{"formula": "production of OH⁻ plus Cu(OH) by dissociative attachment of a free electron to vapor-phase Cu(OH)2", "xc": "PBE0-D3(BJ)//ωB97X-D3(BJ)", "remark": "not checked against measurements; the double hybrid and the other functionals disagree", "thermochemical threshold at 0 K [eV]": 1.49}
{"formula": "bare TiN(100)", "case": "reaction MoCl5 → MoCl4* + Cl* at a full inhibitor layer of ethanol (bound by EtOH → C2H5O* + ½ H2; 6.7 per nm²), 1.78 nm² cell", "xc": "optB88-vdW//r2SCAN+rVV10", "remark": "not checked against measurements; an unconfirmed saddle; the adsorbed precursor is ionized, so this holds only at about one per cell", "activation energy from the adsorbed state [eV]": 1.08}
{"formula": "amorphous hydrogenated silicon carbide (a-SiC:H) containing 42 at.% hydrogen (Si40C44H60 model)", "case": "one NH3 molecule", "xc": "PBE0-D3(BJ) on r2SCAN+rVV10 geometries", "remark": "not checked against measurements; the glass is a bond-switching model", "dissolution energy at the most favourable site (referenced to the free gas, negative for binding, 5-cell median) [eV]": -0.36}
{"formula": "gaseous ZnEt2(NHMe2)⁺", "case": "doublet, cation of: (dimethylamine)diethylzinc", "xc": "ωB97X-D3(BJ)", "Hirshfeld charge on Zn [e]": 0.53, "least positive Hirshfeld charge on one ethyl ligand [e]": -0.09, "most positive Hirshfeld charge on one ethyl ligand [e]": 0.17, "Hirshfeld charge on the dimethylamine ligand [e]": 0.39, "Hirshfeld spin on Zn": 0.12, "lowest Hirshfeld spin population on one ethyl ligand": 0.14}